SrCa2YTe4 (P2/m)
functional: r2SCAN+SOC
formation energy: -1.82 eV/atom

Y3CoTe (P21/m)
functional: HSE12s
electronic density of states near the Fermi level (within about 0.2 eV): 0.393 states/eV per atom